Simulation summary

With PBEsol, we obtain for the band of the bend of SiH bonded to three O (mixed with the motion of the slab's own bonds; 16 modes per cell) on α-cristobalite SiO2(101) with 4.9 Si-H per nm² (1.6 nm² per periodic cell) (remark: such values missed their lab check in r2SCAN+rVV10) a mean harmonic wavenumber weighted by IR intensity of 810 cm⁻¹.

With HISS, we obtain for nitrogen incorporated in place of oxygen in an amorphous oxide of In, Ga and Zn in the atomic ratio 4:1:1 (O site with original O–In bond lengths of 2.14, 2.18, 2.24 and 2.40 Å, E_F at the CBM, referenced to ½N2 and ½O2) (remark: a learned potential made the glass; not checked against measurements, and a related check on crystals missed; one site in one model) an E_f (q = +1) of 6.03 eV and an E_f (q = -1) of 4.07 eV.

Calculations on BF3 over fluorinated m-HfO2(001) (7.6 F_br per nm²) (molecular adsorbate, areal density 0.95 nm⁻²) with ωB97M-V//r2SCAN+rVV10 (remark: not checked against measurements; one of several forms of this termination; the surface is metastable, as it has a lower form) yield an electronic adsorption energy ΔE_ads, exothermic negative of -1.57 eV.

With transition-state theory on HSE06-D3(BJ)//r2SCAN+rVV10, we obtain for the etch step (*Ge)2GeCl2 → the surface without it + GeCl2(g) (GeCl2 leaving; once the site has reacted with 1 Cl2) on Si0.5Ge0.5(100) (2×1) reconstruction with one Cl on each atom of the dimers (at a site where one Ge atom starts bonded to Cl at 2.14, Cl at 2.25, Ge at 2.43, Ge at 2.53 Å, 1.22 nm² cell) (remark: r2SCAN+rVV10 missed its lab check on barriers; a lower path may exist; includes the strain of a crowded layer; one random arrangement of the alloy) a log10 of the rate constant of crossing the barrier in s⁻¹ from the start of the path, 25 °C of -1.9, a log10 of the rate constant of crossing the barrier in s⁻¹ from the start of the path, 250 °C of 4.9 and a log10 of the rate constant of crossing the barrier in s⁻¹ from the start of the path, 600 °C of 8.4.

Calculations on the reaction OH* + N2H4 → NHNH2* + H2O (surface group's replacement) on OH-covered a-InGaZnO4 with 6.9 OH sites per nm² (A_cell = 1.16 nm²) with rev-vdW-DF2//r2SCAN+rVV10 (remark: not checked against measurements; one patch of a glass that a learned potential made) yield a reactant adsorption energy (negative if bound) of -1.22 eV, a reaction energy from separated reactants to separated products of -0.20 eV, a reaction energy from isolated reactants to adsorbed products (before desorption) of -1.05 eV and a gaseous product desorption energy of 0.85 eV.

Calculations on AbA/CaC/AcA/CbC/BcB-stacked 5-layer WSe2 (stacking written from the bottom layer up, anion sites capitalized) with HSE06 on r2SCAN+rVV10 geometries (remark: not checked against measurements) yield an E_CBM at wave vector 0.53 × ΓK w.r.t. the vacuum above the top surface of -3.647 eV, a fraction of the CBM state localized on layer 1 from the bottom of 8 %, a fraction of the CBM state localized on layer 2 from the bottom of 31 %, a fraction of the CBM state localized on layer 3 from the bottom of 37 %, a fraction of the CBM state localized on layer 4 from the bottom of 18 % and a fraction of the CBM state localized on layer 5 from the bottom of 6 %.

With r2SCAN, we obtain for the inversion domain boundary of the type IDB* on (10-10) in BeO (P63mc) (under 3% compressive strain along the plane's normal, counting the work against that constant stress) (remark: not checked against measurements) a fault energy per unit area of 242 mJ/m².

Calculations on solid Si8H8O12 (SMILES O1[SiH]2O[SiH]3O[SiH]4O[SiH]1O[SiH]1O[SiH](O2)O[SiH](O3)O[SiH](O4)O1) (molecular crystal, space group R-3, Z = 1 in the primitive cell) with rev-vdW-DF2 yield a mean Si–O bond distance of 1.638 Å, a shortest intermolecular Si···Si distance of 4.21 Å, a nearest Si–O distance between neighboring molecules of 3.54 Å and a nearest Si–H distance between neighboring molecules of 3.24 Å.

With HISS + transition-state theory with a kT/h prefactor, we obtain for a Si3≡C• dangling bond near the SiO2/4H-SiC polar-face interfaces, model 3 (0.8 Å into the 4H-SiC from interface 2, the C face, (000-1), of 4H-SiC against SiO2, total charge 0, reaction: C-H → bare C + H in a nearby bond) (remark: one path at one site in one model; the bonds that change differ from those named; the same calculation in HSE06 missed its lab check) a common logarithm of the forward rate coefficient in s⁻¹, with zero-point correction, at 125 °C of -35.2, a common logarithm of the forward rate coefficient in s⁻¹, with zero-point correction, at 400 °C of -15.3, a log10(k_rev/s⁻¹) with zero-point energy correction at 125 °C of 8.6 and a log10(k_rev/s⁻¹) with zero-point energy correction at 400 °C of 10.6.

Calculations on the recoil ejection of F from the surface of (100)-oriented TiN with 22.4 × 10¹⁴ fluorine atoms/cm² added to its bare surface (outward normal impulse on an outermost fluorine atom bound to 1 surface titanium atom, 0.71 nm² simulation cell at 0 K) with r2SCAN molecular dynamics (remark: not checked against measurements; from the kinematics of one elastic head-on hit from behind, so not a sputtering threshold) yield a min. He ion impact energy for threshold recoil of 10.0 eV, a min. Ne ion impact energy for threshold recoil of 5.78 eV, a min. Ar ion impact energy for threshold recoil of 6.61 eV, a min. Kr ion impact energy for threshold recoil of 9.58 eV, a min. Xe ion impact energy for threshold recoil of 13.1 eV and a lowest primary electron energy able to impart the threshold recoil of 47.7 keV.

With rev-vdW-DF2, we obtain for the CH2CO + O → CHCO + OH reaction with all species adsorbed on Ru(10-15) (remark: not checked against measurements) a reaction energy E_rxn, non-interacting separate adsorbates of 0.04 eV.

With ωB97M-V//ωB97X-D3(BJ), we obtain for the gas-phase dissociative electron attachment e⁻ + SiMe(OMe) → Si(OMe)⁻ + CH3 (remark: not checked against measurements) a thermodynamic threshold energy at 0 K of 2.87 eV.